HSE06 gives trigonal BaTa2O6(10-11) in P-31m (10.7 Å thick) an electron affinity χ of 2.10 eV.

PBEsol gives neutral Sc on the Pt site (Sc_Pt) in rhombohedral Sc4Pt2PdAg in R-3m (supercell of 32 atoms) a density of electronic states g(E) within roughly 0.4 eV on either side of the Fermi level of 0.853 states/eV per atom.